Simulation summary

TiCr5Si2 [P-4m2] | WC (remark: doubtful: it includes the strain energy of another functional's geometry) | mixing energy relative to Ti3Si and Cr3Si in the Pm-3n structure -8.493 meV per atom
Ti5CrSi2 [P-4m2] | MS1 (remark: doubtful: it includes the strain energy of another functional's geometry) | mixing energy relative to Ti3Si and Cr3Si in the Pm-3n structure 45.86 meV per atom